Task: estimate the r2SCANh result for Cs$_2$K$_3$CuBi$_2$ [R3m] (remark: doubtful: it includes the strain energy of another functional's geometry).
Answer: excess enthalpy over a mechanical mixture of R$\bar{3}$m Cs$_5$CuBi$_2$ and R$\bar{3}$m K$_5$CuBi$_2$ -12.90 meV/atom

Q: What does PBEsol give for Cs$_4$KCuBi$_2$ [R$\bar{3}$m]?
A: The excess enthalpy over a mechanical mixture of R$\bar{3}$m Cs$_5$CuBi$_2$ and R$\bar{3}$m K$_5$CuBi$_2$ is 28.16 meV/atom.